{"formula": "Hf3P (010)", "sg": "Cmcm", "case": "5.1 Å film", "xc": "r²SCAN+SOC", "vacuum work function [eV]": 4.07}
{"formula": "Cu4Pt3 (11-20)", "sg": "R3m", "case": "5.3 Å film", "xc": "DFT-PBEsol", "vacuum work function [eV]": 4.99}
{"formula": "Rh3Nb (111)", "sg": "Pm-3m", "case": "6.7 Å film", "xc": "DFT-r2SCAN", "vacuum work function [eV]": 5.04}
{"formula": "Sn2Ti6O (0001)", "sg": "P-3m1", "case": "9.4 Å film", "xc": "DFT-r2SCAN", "vacuum work function [eV]": 4.33}
{"formula": "VW2", "sg": "I4/mmm", "case": "(001) surface, 4.6 Å film", "xc": "DFT-r2SCAN", "vacuum work function [eV]": 3.68}
{"formula": "WHf3C4 (010)", "sg": "C2/m", "case": "8.0 Å film", "xc": "r²SCAN+SOC", "vacuum work function [eV]": 3.47}
{"formula": "Cr2FeSe4 (110)", "sg": "C2/m", "case": "10.2 Å film", "xc": "PBEsol+SOC", "vacuum work function [eV]": 4.80}
{"formula": "Ga5MoSc2 (100)", "sg": "I4mm", "case": "15.3 Å film", "xc": "DFT-HSE06", "vacuum work function [eV]": 4.36}
{"formula": "In3Ag2 (100)", "sg": "C2/m", "case": "4.5 Å film", "xc": "rev-vdW-DF2", "vacuum work function [eV]": 4.25}
{"formula": "lacunar spinel GaTi4S8 (001)", "case": "14.8 Å film", "xc": "MS-B86bl", "vacuum work function [eV]": 4.54}
{"formula": "Al4Y5La (101)", "sg": "P4/mmm", "case": "10.5 Å film", "xc": "DFT-PBEsol", "vacuum work function [eV]": 3.52}
{"formula": "GaAgScLa", "case": "(110) thin film, about 13 Å thick, with Al for the outermost Ga", "xc": "DFT-r2SCAN", "vacuum work function [eV]": 3.15}
{"formula": "CoNiAs", "sg": "F-43m", "case": "(110) surface, 3.8 Å film", "xc": "DFT-PBEsol", "vacuum work function [eV]": 4.79}
{"formula": "NiVGe (110)", "sg": "P21/m", "case": "11.3 Å film", "xc": "r²SCAN+rVV10", "vacuum work function [eV]": 4.23}
{"formula": "CuTi5 (100)", "sg": "Cmmm", "case": "6.0 Å film", "xc": "DFT-PBEsol", "vacuum work function [eV]": 3.91}
{"formula": "Cu2BaSi (010)", "sg": "Pmmn", "case": "13.1 Å film", "xc": "r²SCAN+SOC", "vacuum work function [eV]": 3.02}
{"formula": "Pd6La2B (0001)", "sg": "R-3m", "case": "10.3 Å film", "xc": "DFT-PBEsol", "remark": "doubtful", "vacuum work function [eV]": 3.99}
{"formula": "Cu4Pd4Mn (100)", "sg": "I4/mmm", "case": "7.9 Å film", "xc": "DFT-PBEsol", "vacuum work function [eV]": 4.81}
{"formula": "L21 GaNi2V (110)", "case": "6.1 Å film", "xc": "DFT-PBEsol", "vacuum work function [eV]": 4.66}
{"formula": "AlAgSr2 (010)", "sg": "P21/m", "case": "7.0 Å film", "xc": "DFT-PBEsol", "vacuum work function [eV]": 2.84}
{"formula": "Zn2Al7", "sg": "P-31m", "case": "(10-10) surface, 8.5 Å film", "xc": "HISS", "vacuum work function [eV]": 3.81}
{"formula": "NiRu4 (001)", "sg": "Immm", "case": "19.6 Å film", "xc": "DFT-HSE06", "vacuum work function [eV]": 4.39}
{"formula": "Zr2TiPdTe8", "sg": "Pm", "case": "sheet, 2 layers", "xc": "optB88-vdW", "vacuum work function [eV]": 4.85}
{"formula": "Ag3Pt2", "case": "(110) thin film, about 9 Å thick ({210} on the underlying cubic axes), with Cu for the outermost Ag", "xc": "DFT-PBEsol", "vacuum work function [eV]": 5.01}